{"formula": "clean Au(111)", "case": "ordered monolayer of the sulfonic acid C12H26O3S (R-SO3H → RSO3* + ½ H2, R = dodecyl)", "xc": "rev-vdW-DF2", "remark": "this kind of calculation missed its lab check; without the herringbone reconstruction", "optimal packing density among 3.43, 3.92 and 4.58 (lowest energy per molecule) [molecules/nm²]": 4.58}
{"formula": "clean Ta(110)", "case": "ordered monolayer of the alkyne C6H10 (R-C≡CH → RCC* + ½ H2, R = butyl)", "xc": "rev-vdW-DF2", "remark": "this kind of calculation missed its lab check", "optimal packing density among 3.72, 4.35 and 5.21 (lowest energy per molecule) [molecules/nm²]": 4.35}
{"formula": "bare monoclinic ZrO2(-111)", "case": "ordered monolayer of the phosphonic acid C12H11O3P (R-PO(OH)2 → RPO3H* + H*, R = biphenyl-4-yl, H* on a surface anion)", "xc": "optB88-vdW on rev-vdW-DF2 geometries", "remark": "this kind of calculation missed its lab check; at one density or more, a proton has passed between the heads, so the equation gives their average form; at one density or more, protons moved, so the layer isn't quite the equation's product", "preferred areal density based on per-molecule energy (2.25 versus 4.51) [molecules/nm²]": 2.25}